We ran LDA on GaGeSe [R-3m, #166] and found that its modulus of rigidity (Hill average) is 22.52 GPa, its Hill Young's modulus E_H is 56.81 GPa, its elastic stiffness c11 is 112.4 GPa, its elastic stiffness c12 is 30.66 GPa, its elastic stiffness c13 is 15.10 GPa and its elastic stiffness c33 is 47.19 GPa.

We ran LDA on a (001)-cut slab of scandium zirconium nitride Sc2ZrN3 (roughly 10 Å in thickness, corresponding to a {110} face of the cubic parent) and found that its vacuum work function is 2.7 eV.